tetragonal Ca₂ScTaO₆ in #123 by rev-vdW-DF2 (remark: doubtful) => harmonic mean of the directional hole effective masses 0.745 mₑ
Li2HfWO6 in R3, on the lattice of Li2TiWO6 by optB88-vdW => harmonic mean of the directional hole effective masses 2.198 mₑ